Simulation summary

(0 0 1) Ta3Ru12Ga10Ge surface [Amm2]; the study of adsorption in HSE06+D4 (starting from r2SCAN's structures) (remark: on one of two sides that nearly tie); adsorption energy of CO by HSE06+D4: -0.42 eV; adsorption energy of H less that of CO by HSE06+D4: -0.20 eV
(10-12) LiBaP surface [P63/mmc], slab: large; the study of adsorption in HSE06+D4 (starting from r2SCAN's structures); adsorption energy of CO by HSE06+D4: -0.89 eV
Ga7Se10 [C2], (001) surface; the study of adsorption in HSE06+D4 (starting from r2SCAN+rVV10's structures); adsorption energy of CO by HSE06+D4: -0.31 eV
beryllium telluride (BeTe) [F-43m], (1 1 0) surface, slab: large; the study of adsorption in HSE06+D4 (starting from r2SCAN+rVV10's structures); adsorption energy of CO by HSE06+D4: -0.90 eV